Computed values

Ni2CuSn in Ama2, +2.4% biaxial strain in the (001) plane, other dimensions held by PET-MAD-S 1.6 (machine-learned potential) → strain energy 14.89 meV per atom, mean in-plane stress σ∥ (positive = tensile) 7.258 GPa
GaAl2P3 in No. 21, biaxial ε∥ = -3%, (010) plane by GGA-PBEsol → theoretical bandgap 1.19 eV
Al5GaP6 in P31m by GGA-PBE → a 6.732 Å, c-axis length 6.386 Å, volumetric mass density 2.587 g/cm³, average nearest-neighbour interatomic distance 2.382 Å
Ti4CN3 in P4/mmm, -1% uniaxial strain along [001] by GGA-PBE → mean atomic volume 9.7 Å3/atom